{"formula": "hexagonal Ni6YP4", "sg": "P-6m2, #187", "xc": "DFT-HSE06", "calculated band gap [eV]": 0.00}
{"formula": "rhombohedral ordered Cd0.5Zn0.5SnO3", "sg": "R3, #146", "xc": "DFT (LDA)", "calculated band gap [eV]": 1.32}
{"formula": "cubic BeO2", "sg": "Pa-3, #205", "case": "+2% biaxial strain in the (001) plane", "xc": "B1WC", "calculated band gap [eV]": 5.97}
{"formula": "trigonal AlMoN2", "sg": "P3m1, #156", "xc": "DFT-PBEsol", "calculated band gap [eV]": 0.00}
{"formula": "LaLu3Se4F4", "sg": "Imm2", "case": "on the lattice of LaLu3S4F4", "xc": "r2SCAN+D3(BJ)-ATM", "calculated band gap [eV]": 2.06}
{"formula": "Sr2CuZn", "sg": "R3m", "case": "+1.2% uniaxial strain along [11-20]", "xc": "HSEsol", "calculated band gap [eV]": 0.00}
{"formula": "hexagonal Ag3CaSi2", "sg": "P6/mmm, #191", "xc": "DFT-HSE06", "calculated band gap [eV]": 0.00}
{"formula": "wurtzite InSb", "sg": "P63mc", "measured": "InSb (zincblende, F-43m): band gap 0.17 eV (300 K)", "xc": "PBE0", "calculated band gap [eV]": 0.97}
{"formula": "triclinic Na2AsPS4", "sg": "P1, #1", "xc": "DFT-HSE06", "calculated band gap [eV]": 2.37}
{"formula": "rhombohedral Ge3C", "sg": "R3m, #160", "xc": "HISS", "calculated band gap [eV]": 0.00}
{"formula": "Sr2CaPbTe4", "sg": "P2/m", "case": "+1.5% uniaxial strain along [001], other dimensions held", "xc": "evGW0@r2SCAN", "calculated band gap [eV]": 3.02}
{"formula": "FeAu3", "sg": "I4/mmm", "xc": "DFT (LDA)", "calculated band gap [eV]": 0.00}
{"formula": "orthorhombic SnCuYS3", "sg": "Ama2, #40", "xc": "r2SCANh+SOC", "calculated band gap [eV]": 2.05}
{"formula": "monoclinic ZnPb5S5Te", "sg": "Cm, #8", "xc": "DFT-HSE06", "calculated band gap [eV]": 1.51}
{"formula": "rhombohedral ZrMgO3", "sg": "R-3, #148", "xc": "r2SCANh", "calculated band gap [eV]": 5.99}
{"formula": "AlSiP", "sg": "P3m1", "case": "-4.5% uniaxial strain along [0001]", "xc": "DD-PBE0", "calculated band gap [eV]": 1.15}